Calculated properties

TiCuGaSi in P4/nmm
functional: r2SCAN
mean imaginary part of the interband dielectric function from 800 to 2500 nm: 31

Rb2LiGaF6 in R-3m
functional: r2SCAN
n-type DOS effective mass: 0.60 m_0
300 K effective density of conduction-band states NC: 1.2e+19 per cm³
gap to the next-higher conduction band: 1.20 eV
effective mass of holes: 12 m_0
hole density-of-states effective mass: 12 m_0
effective density of states at the valence band edge at 300 K: 1e+21 per cm³